{"compound": "orthorhombic Mg8Ga2Al", "space_group": "Immm", "method": "r2SCAN meta-GGA", "L* value": 91, "a*": -1, "CIE 1976 b* coordinate": -2, "chroma (C*_ab)": 2}
{"compound": "tetragonal Nb3CrMn2", "space_group": "P4/mmm", "method": "r2SCAN meta-GGA", "L* value": 82, "a*": -1, "CIE 1976 b* coordinate": -1, "chroma (C*_ab)": 2}
{"compound": "Y3AsSe2", "space_group": "P-3m1", "method": "r2SCAN meta-GGA", "L* value": 40, "a*": 10, "CIE 1976 b* coordinate": -19, "chroma (C*_ab)": 21}
{"compound": "YTiSn", "space_group": "P4/nmm", "method": "r2SCAN meta-GGA", "L* value": 76, "a*": -5, "CIE 1976 b* coordinate": 3, "chroma (C*_ab)": 6}
{"compound": "tetragonal YMnSi", "space_group": "P4/nmm", "method": "r2SCAN meta-GGA", "L* value": 75, "a*": 1, "CIE 1976 b* coordinate": 4, "chroma (C*_ab)": 4}
{"compound": "tetragonal La3Ti2N6", "space_group": "I4/mmm", "method": "r2SCAN meta-GGA", "L* value": 62, "a*": 2, "CIE 1976 b* coordinate": 3, "chroma (C*_ab)": 4}
{"compound": "hexagonal Ca3Au2Pb3", "space_group": "P-62m", "method": "r2SCAN meta-GGA", "L* value": 85, "a*": 5, "CIE 1976 b* coordinate": 13, "chroma (C*_ab)": 14}
{"compound": "Co6RhPt", "space_group": "P-6m2", "method": "r2SCAN meta-GGA", "L* value": 87, "a*": 0.00, "CIE 1976 b* coordinate": 1, "chroma (C*_ab)": 1}